Computed values

RbHfON (P4/nmm, tetragonal), pair: N O by PET-MAD, in a cluster expansion on structures that the potential relaxed and DFT didn't (remark: or higher) → order–disorder temperature T_OD from a cluster expansion (CE) of ML-potential energies 4000 K, complete disordering temperature (MLIP-based cluster expansion) 4000 K